{"formula": "interstitial Co in a bond-switching model of normal-density amorphous SiO2", "case": "q = +2 e, Fermi level in mid-gap, arithmetic mean over the global-minimum sites of the cells", "xc": "r2SCAN+rVV10 on r2SCAN geometries", "remark": "not checked against measurements; the glass is a bond-switching model", "solution energy relative to bulk Co [eV]": 3.77, "formation energy with μ_Co set to the energy of an isolated Co atom [eV]": -1.12}
{"formula": "hydroxylated monoclinic HfO2(-111), with 2.3 terminal OH, 2.3 bridging OH and 2.3 H2O per nm²", "case": "reaction O-H* + WF6 → O-WF5* + HF (first ligand exchange), 1.31 nm² cell", "xc": "RPBE//r2SCAN+rVV10", "remark": "r2SCAN+rVV10 missed its lab check on barriers; a higher saddle may lie on the way; other bonds change too", "overall energy barrier including desorption (largest rise from any state to a subsequent one) [eV]": 0.82}
{"formula": "monoclinic zirconia", "case": "Sc_{Zr}–Y_{Zr}, charge -1, spin 1/2, about C1 symmetry, nucleus: Zr with 7 O at 2.06 to 2.29 Å, 4.88 Å from the atom with the most spin", "xc": "r2SCAN on HSE06 geometries", "remark": "this charge is never the stable one; the isotropic part lacks core polarization; in a test radical the isotropic part was over 25% off the all-electron value", "axial hyperfine parameter b of ⁹¹Zr (defined by A∥ = a + 2b) [MHz]": -0.63}
{"formula": "clean AlN(10-10) surface", "case": "C atom (bonded to H and 2 C; one of 3 alike) of adsorbed RuCp2 (with a ligand detached from its metal), adsorbate coverage of 1.08 per nm²", "xc": "HSE06 ΔSCF on r2SCAN+rVV10 geometries", "remark": "not checked against measurements; partly dissociated, with a bond stretched by over 18%", "core-level C 1s binding-energy shift (relative to C bonded to H, 2 C and Ru in gaseous RuCp2) [eV]": -0.48}
{"formula": "bare Ta(110)", "case": "Ga atom (in C2H5Ga; bonded to C, and to 3 Ta of the surface) of reacted GaEt3 (split into C2H5Ga (on Ta), C2H5 (on Ta), C2H4 (on Ta) and H (on Ta)), coverage 0.81 per nm²", "xc": "r2SCAN on r2SCAN+rVV10 geometries", "remark": "other products may be lower", "Ga Bader charge (ground state) [e]": 0.05, "Bader charge on Ga in the core-hole state, including the charge of the hole [e]": -0.23, "adsorbate Bader electron gain in the core-hole state (overstates charge transfer)": 1.21}
{"formula": "Ti-doped InGaZnO4 (R3m, 25% of Zn sites substituted, 3.1×10²¹ cm⁻³)", "case": "non-SOC calculation, crystal with distinct Ga and Zn layers, ordered array of charge-neutral dopants, local symmetry Cs, undoped lattice constants from r2SCAN", "xc": "TASK on r2SCAN geometries", "remark": "not checked against measurements; another form is close in energy, and other methods may prefer it; the band is ill-defined, so it's taken as rigid; dopant states pin the Fermi level, so the carrier count is an estimate", "Fermi level position above the CBM [eV]": 1.774}
{"formula": "clean Co(0001)", "case": "ordered monolayer of the alkyne C20H38 (R-C≡CH → RCC* + ½ H2, R = octadecyl), 3.81 molecules/nm², 1 per cell", "xc": "rev-vdW-DF2", "remark": "this kind of calculation missed its lab check; such tilts were far too large", "cant angle of the chains from the surface normal [°]": 47}
{"formula": "shorted capacitor of tetragonal (P4mm) BaTiO3 (001) between Ru(0001) electrodes", "case": "11 cation planes thick, ending in TiO2, hcp Ru strained to fit the film, abrupt single-domain model", "xc": "r2SCAN+rVV10", "remark": "not checked against measurements; carriers spilled into the film in r2SCAN+rVV10, so barriers and fields reflect a pinned band edge, not the interface", "out-of-plane electric field Ez inside the film (negative if antiparallel to P) [MV/cm]": -1.6}
{"formula": "SiH3CH3* → SiH2CH3* + H* on the Si-terminated tetragonal WSi2(112) surface with 4.8 CH3/nm² preadsorbed", "case": "surface cell area 1.24 nm²", "xc": "RPBE//rev-vdW-DF2", "remark": "not checked against measurements; the surface itself rearranges", "ΔE of reaction with adsorbates at infinite separation [eV]": 0.51}
{"formula": "Al2Sc", "sg": "Fd-3m", "case": "freestanding 1.83-nm-thick (100)-oriented thin film, 19-atomic-layer slab with two Al-terminated surfaces", "xc": "DFT-r2SCAN", "remark": "this method missed its lab check on elements' work functions", "WF [eV]": 4.33}
{"formula": "interstitial H near the interface of amorphous Al2O3 on monolayer MoS2", "case": "0.4 Å into the monolayer MoS2 from interface 1, bonded to 1 O at charge +1, bonded to 1 S at charge -1, Fermi level at the VBM of monolayer MoS2, against H2 molecules", "xc": "HISS", "remark": "one site in one model; not checked against measurements", "E^f (q = -1) [eV]": 3.30}
{"formula": "a parallel bilayer of CdCl2 on GaSe in AbbA CaB stacking", "case": "sites lettered from the bottom, anions in capitals, strained to a common lattice", "xc": "HSE06-D3(BJ) on r2SCAN+rVV10 geometries", "remark": "not checked against measurements", "potential step ΔV (upper minus lower vacuum) [mV]": 58.2}
{"formula": "amorphous In-Ga oxide (In:Ga = 1:5)", "case": "Ga atom (bonded to 5 O at 1.88 to 2.08 Å), defect-free, quenched sample 8", "xc": "r2SCAN with semicore states", "remark": "such values missed their lab check; a learned potential made the glass", "NQCC C_Q for Ga-71 [MHz]": -13.4}
{"formula": "(110) MgF2", "case": "reaction Mg* + 2 F* + 2 Hdmae(g) → Mg vacancy + Mg(dmae)2(g) + 2 HF(g) (dmae = 2-dimethylaminoethoxide) at a top Mg atom (originally bonded to 5 F), 1.58 nm² surface cell", "xc": "ωB97M-V//r2SCAN+rVV10", "remark": "r2SCAN+rVV10 missed its lab check on which materials etch", "overall energy of reaction per atom etched [eV]": 5.83}
{"formula": "a Ge dangling bond (backed by two Ge and one O) with added Br near the interface of GeO2 on Ge(001)", "case": "0.8 Å into the Ge from interface 1", "xc": "HISS", "remark": "one site in one model; shallow levels aren't counted; a lower structure may be missing", "stable charge state throughout the Ge band gap [e]": 0.00}
{"formula": "Ga2O3 (amorphous)", "case": "reaction Ga-O + NH3 → Ga-NH2 + H-O of one molecule with one Ga-O bond, at the transition state for one representative 2.01 Å Ga–O bond, attacked Ga coordinated by 6 O, leaving O by 3 Ga at 112° and 136° to that bond", "xc": "r2SCAN+rVV10", "remark": "a learned potential made the glass; other bonds change too; a higher saddle may lie on the way", "Ga(attacked)–O(leaving) distance [Å]": 2.74, "Ga–N_mol distance at the attacked Ga [Å]": 1.90, "N(molecule)–H(transferred) distance [Å]": 1.46, "internuclear distance r from the migrating H to the leaving-group O [Å]": 1.07}